Calculations on ScSe5 (P-1) with diffusion Monte Carlo on cohesion (with LDA's fixed nodes) yield a cohesive energy by diffusion Monte Carlo of 3.41 eV per atom. Calculations on PbSb2O6-type CaSb2O6 (P-31m) with diffusion Monte Carlo on cohesion (with LDA's fixed nodes) yield a cohesive energy by diffusion Monte Carlo of 4.86 eV per atom. With diffusion Monte Carlo on cohesion (with LDA's fixed nodes), we obtain for Ba₆ZrO₈ (Fm3̄m) a cohesive energy by diffusion Monte Carlo of 5.63 eV per atom. With diffusion Monte Carlo on cohesion (with LDA's fixed nodes), we obtain for AsPO₅ (P2₁2₁2₁) a cohesive energy by diffusion Monte Carlo of 4.69 eV per atom. With diffusion Monte Carlo on cohesion (with LDA's fixed nodes), we obtain for Rb₃ScCl₆ (Fm3̄m) a cohesive energy by diffusion Monte Carlo of 3.785 eV per atom. Calculations on Rb₃AlO₃ (C2/m) with diffusion Monte Carlo on cohesion (with LDA's fixed nodes) yield a cohesive energy by diffusion Monte Carlo of 4.15 eV per atom. With diffusion Monte Carlo on cohesion (with LDA's fixed nodes), we obtain for Sr₄CaCl₁₀ (I4/m) a cohesive energy by diffusion Monte Carlo of 4.28 eV per atom. With diffusion Monte Carlo on cohesion (with LDA's fixed nodes), we obtain for Ba₃S₄I₂ (C2/c) a cohesive energy by diffusion Monte Carlo of 4.11 eV per atom. Calculations on NaScSi₂O₆ pyroxene with diffusion Monte Carlo on cohesion (with LDA's fixed nodes) yield a cohesive energy by diffusion Monte Carlo of 6.33 eV per atom. Calculations on (BrOF2)(AsF6) (Pna21) with diffusion Monte Carlo on cohesion (with LDA's fixed nodes) yield a cohesive energy by diffusion Monte Carlo of 2.74 eV per atom. Calculations on Sr₃OTe₂ (C2/c) with diffusion Monte Carlo on cohesion (with LDA's fixed nodes) yield a cohesive energy by diffusion Monte Carlo of 4.42 eV per atom. With diffusion Monte Carlo on cohesion (with LDA's fixed nodes), we obtain for Rb2Li2SiO4 (P-1) a cohesive energy by diffusion Monte Carlo of 4.76 eV per atom. With diffusion Monte Carlo on cohesion (with LDA's fixed nodes), we obtain for Sr4N2IBr (R-3m) a cohesive energy by diffusion Monte Carlo of 3.81 eV per atom. Calculations on Ca₂P₂S₆ (P2₁/c) with diffusion Monte Carlo on cohesion (with LDA's fixed nodes) yield a cohesive energy by diffusion Monte Carlo of 4.04 eV per atom. With diffusion Monte Carlo on cohesion (with LDA's fixed nodes), we obtain for BaCa2O3 (P-3m1) a cohesive energy by diffusion Monte Carlo of 5.26 eV per atom. Calculations on strontium orthoborate (R3̄c) with diffusion Monte Carlo on cohesion (with LDA's fixed nodes) yield a cohesive energy by diffusion Monte Carlo of 6.21 eV per atom. With diffusion Monte Carlo on cohesion (with LDA's fixed nodes), we obtain for Al2GeTe (I-42d) a cohesive energy by diffusion Monte Carlo of 3.58 eV per atom.